According to DFT-r2SCAN, In₂Au₉La₃ (Immm) has a La 5d contribution to N(EF) in states per eV per La atom of 0.80, a La 4f contribution to N(EF) in states per eV per La atom of 0.11, an Au 5d contribution to N(EF) in states per eV per Au atom of 0.063, an In 5s contribution to N(EF) in states per eV per In atom of 0.055 and an In 5p contribution to N(EF) in states per eV per In atom of 0.49. According to DFT-r2SCAN, BiFe₄Sb₁₂ (Im3̄) has a ΔEf of 0.10 eV per atom. At the DFT-HSE06 level, NbAsO₄ (P1̄) shows a calculated bandgap energy of 3.38 eV. At the DFT-r2SCAN level, Ni2Sn5 (C2/c) shows a Ni 3d contribution to N(EF) in states per eV per Ni atom of 0.40, a Sn 5s contribution to N(EF) in states per eV per Sn atom of 0.084 and a Sn 5p contribution to N(EF) in states per eV per Sn atom of 0.28.